* BiTeCl (bismuth tellurium chloride) (Pmmn, No. 59): r²SCAN+rVV10 volume 34.0 Å3/atom
* Si1 Sr1 Zn1 (P63/mmc, No. 194): DFT-PBEsol resistivity ρ at 300 K 56.9 μΩ cm
* Ge5 Mg4 Pt5 Zn1 (I-4m2, No. 119): DFT-r2SCAN hyperbolic window width ΔE 0.00 eV, CIELAB chroma C*_ab 37, perceptual lightness L* 89, a* (redness/greenness) -6, CIE b* 36, minimum ħω_p over polarizations 5.78 eV
* CsGeH3 (Cm): DFT-r2SCAN dn_avg/dP 91.72 10⁻³ per GPa, max. AOFM for longitudinal acoustic waves 202.65 10⁻¹⁵ s³/kg, highest value of the Brillouin figure n⁷p²/(ρv) 897.5 10⁻⁹ m² s/kg
* RbCuSe (Cmcm): r²SCAN+rVV10 formation enthalpy -0.72 eV/atom
* Nb2 Sb3 Sn1 (Fmm2, No. 42): r²SCAN+rVV10 formation enthalpy -0.26 eV/atom
* Bi1 Br1 Ca1 O2 (P21/m, No. 11): DFT-HSE06 calculated smallest direct gap 4.92 eV, crystal density 5.66 g/cm^3, energy above the convex hull of competing phases -95 meV per atom
* Li1 Mg2 Pt1 (Fm-3m, No. 225): DFT-PBEsol formation enthalpy -0.59 eV/atom